Calculated properties

- Cu5W (P6322), under 9 GPa pressure: r²SCAN lattice parameter along the a axis 4.407 angstrom, c 8.443 angstrom, volumetric mass density 11.73 g/cc, average nearest-neighbor distance ⟨dNN⟩ 2.527 angstrom, shortest bond length from W to its first coordination sphere 2.545 angstrom, distance from W to its farthest first-shell neighbor 2.577 angstrom
- InGaSSe, sheet: LDA lattice parameter along the a axis 3.733 angstrom, average nearest-neighbor distance ⟨dNN⟩ 2.473 angstrom, distance between the outermost atomic planes 4.972 angstrom, shortest bond length from In to its first coordination sphere 2.566 angstrom, distance from In to its farthest first-shell neighbor 2.568 angstrom